Simulation summary

compound & space group & case & method & remark & result & lab value \\
\hline
HgTe & P3221 & (10-10) surface, 17.8 Å film & r2SCAN & - & valence band maximum below the vacuum level 5.19 eV & HgTe (F-43m): ionisation energy 5.5 eV (photoelectric threshold) \\
NbP & I41md & (110) surface, 3.5 Å film & LDA & - & specific surface energy 2.55 J/m^2 & - \\
CuPd₂Li & Fm3̄m, cubic & (110) slab, film 4.2 angstroms in thickness & PBE & - & E_vac − EF 4.35 eV & - \\
NiPt₂CoSi₄ & Pm, monoclinic & neutral Co-on-Pt antisite defect (Co_Pt) (next to 2 Co, 2 Pt and 6 Si), 32-atom simulation cell, with respect to the elemental phases & MACE-MPA-0 (machine-learned potential) & - & formation enthalpy 0.38 eV & - \\
RhKRbF₆ & F4̄3m, cubic & neutral F self-interstitial (Fᵢ), 36-atom host supercell & PBE & - & total spin magnetic moment of the cell 4.863 μB; largest local magnetic moment (spin contribution) 0.717 μB & - \\
SnZn₂Mg₂Ge₃O₁₂ & R3, rhombohedral & - & MACE-MPA-0 (machine-learned potential) & - & cell volume per atom 10.6 Å^3/atom & - \\
InCuO₂ & P3m1, trigonal & (112̄0) slab, film 3.4 angstroms in thickness & PBEsol & - & valence band maximum below the vacuum level 5.09 eV & - \\
SnGeBi₂Te₅ & P1, triclinic & - & PBEsol & - & formation energy per atom -0.16 eV per atom & - \\
CdZnBr4 & C2/m & sheet, 1 layer & PET-OMAD-S+D3(BJ) (machine-learned potential) & - & cleavage energy 0.32 J/m^2 & - \\
KRbS₃ & Cmc2₁, orthorhombic & - & PBEsol & - & cell volume per atom 27.5 Å^3/atom & - \\
NiPdGe₂ & Pmn2₁, orthorhombic & - & LDA & doubtful: it includes the strain energy of another functional's geometry & formation energy per atom -0.39 eV per atom & - \\
rhombohedral TiBaO₃ & - & Fe on the Ti site (Fe_Ti), 1 out of 7 & PBE & - & a-axis length 5.741 angstrom; unit-cell parameter c 7.098 angstrom; avg. dopant–NN distance (3 neighbors) 1.848 angstrom; volumetric strain based on volume per atom -0.236 % & - \\
NaReO4 & I41/a & (001) surface, 5.8 Å film & HSE06@PBE & - & valence band maximum below the vacuum level 9.21 eV & - \\
Fe2PtNi & Pmmm & - & WC & doubtful: it includes the strain energy of another functional's geometry & formation energy per atom -0.14 eV per atom & - \\
TiSi & Cmmm, orthorhombic & (010) slab, film 8.4 angstroms in thickness & r2SCAN & - & DOS within ~0.2 eV of EF 0.756 states/eV per atom & - \\
SnVSe₄ & P2/m, monoclinic & atomically thin sheet, 1 layer thick & LDA & doubtful: it includes the strain energy of another functional's geometry & formation energy per atom -0.37 eV per atom & - \\
Ni₂YB₂C & I4/mmm, tetragonal & (100) slab, film 7.0 angstroms in thickness & PBE & doubtful: it includes the strain energy of another functional's geometry & specific surface energy 2.17 J/m^2 & - \\
MnSi₂ & I4/mcm, tetragonal & (101) slab, film 5.4 angstroms in thickness & r2SCAN & doubtful: it includes the strain energy of another functional's geometry & specific surface energy 1.74 J/m^2 & - \\
Mg₆SSe₂Te₃ & Cm, monoclinic & - & PET-OMAD-S (machine-learned potential) & - & formation energy per atom -1.03 eV per atom & - \\
ordered Hf₀.₅Ti₀.₅C & P4/mmm, tetragonal & (110) slab, film 8.9 angstroms in thickness & PBE & - & DOS within ~0.2 eV of EF 0.165 states/eV per atom & - \\
GaIn₃TeSe₃ & Cm, monoclinic & - & PBE+D3(BJ) & - & computed minimum vertical band gap 0.324 eV & - \\
ordered PtS₀.₄Se₁.₆ & P1, triclinic & - & rev-vdW-DF2 & - & DOS within ~0.4 eV of EF 0.220 states/eV per atom & - \\
ZnSiN2 & P3m1 & (11-20) surface, 13.8 Å film & PBE & - & specific surface energy 0.83 J/m^2 & - \\
Al₄CuRu & R3̄m, rhombohedral & (112̄0) slab, film 8.2 angstroms in thickness & PBE & doubtful: it includes the strain energy of another functional's geometry & specific surface energy 1.36 J/m^2 & - \\
CdZn5S6 & P3m1 & neutral S vacancy (site 2 of 6), 48-atom cell, from the pure elements & PBE+D3(BJ) & doubtful: it includes the strain energy of another functional's geometry & formation enthalpy 3.70 eV & - \\
Ti3MoN2 & Imm2 & (010) surface, 8.3 Å film & PET-MAD-S 1.6 (machine-learned potential) & - & specific surface energy 2.27 J/m^2 & - \\
ordered CdS₀.₅Se₀.₅ & P3m1, trigonal & (112̄0) slab, film 6.3 angstroms in thickness & HSE06@PBE & - & EA 3.85 eV & - \\
Bi₂AgIrLu₂ & R3m, rhombohedral & neutral Lu-on-Ag antisite defect (Lu_Ag), 24-atom simulation cell, with respect to the elemental phases & PBEsol & - & formation enthalpy 2.63 eV & - \\
CuPt-ordered Ga₀.₅In₀.₅As & R3m, rhombohedral & (112̄0) slab, film 8.3 angstroms in thickness & optB88-vdW & doubtful: it includes the strain energy of another functional's geometry & specific surface energy 0.58 J/m^2 & - \\
B20 CoSi & P213 & (001) surface, 11.0 Å film & PBE & doubtful: it includes the strain energy of another functional's geometry & specific surface energy 1.89 J/m^2 & - \\
ZnMg₅O₆ & P31m, trigonal & neutral Mg vacancy (V_Mg) (site 2 of 2), 36-atom host supercell & r2SCAN & - & total spin magnetic moment of the cell 2 μB; largest local magnetic moment (spin contribution) 0.338 μB & - \\
YCoGa5 & P4/mmm & neutral Co interstitial, 28-atom cell & PBE & - & DOS within ~0.4 eV of EF 0.399 states/eV per atom; electron spin polarization in an energy window around EF -3.74 % & - \\